DFT results

Calculations on Cu5CaO6 in P42/mmc with r2SCAN+U yield an energy of the lowest non-altermagnetic order relative to the lowest altermagnetic order of -4.8 meV per magnetic atom.
With r2SCAN+U+rVV10, we obtain for MoBr3 in R-3c an energy of the lowest non-altermagnetic order relative to the lowest altermagnetic order of -14.3 meV per magnetic atom.
Calculations on CuWO4 in C2/c with r2SCAN+U yield an energy of the lowest non-altermagnetic order relative to the lowest altermagnetic order of -1.4 meV per magnetic atom.
With r2SCAN+U, we obtain for PdCuO2 in I4122 an energy of the lowest non-altermagnetic order relative to the lowest altermagnetic order of -3.1 meV per magnetic atom.
Calculations on NiMn2Y2 in Cmce with DFT (r2SCAN) yield an energy of the lowest non-altermagnetic order relative to the lowest altermagnetic order of -123.4 meV per magnetic atom.
With DFT (r2SCAN), we obtain for MoMnKO4F in C2/c an energy of the lowest non-altermagnetic order relative to the lowest altermagnetic order of -1.4 meV per magnetic atom.
Calculations on FeLaGeO5 in C2/c with DFT (r2SCAN) yield an energy of the lowest non-altermagnetic order relative to the lowest altermagnetic order of -4.5 meV per magnetic atom.
Calculations on CsMo2Br7 in I41/amd with r2SCAN+U+rVV10 yield an energy of the lowest non-altermagnetic order relative to the lowest altermagnetic order of -4.8 meV per magnetic atom.